[r²SCAN+rVV10] As2AuBa (space group Cmcm): resistivity times mean free path along worst axis = 90.2 ×10⁻¹⁶ Ω m²
[r²SCAN] GeMoY (space group Pnma): resistivity times mean free path along worst axis = 36.6 ×10⁻¹⁶ Ω m²